crystal & system & theory & mean distance from B to 3 O neighbours (for the defect's B) [Å] \\
\hline
magnesium oxide & Sc substituting for Mg complexed with B substituting for Mg, charge state +2, Cs symmetry & PBEsol at r2SCAN's lattice & 1.413 \\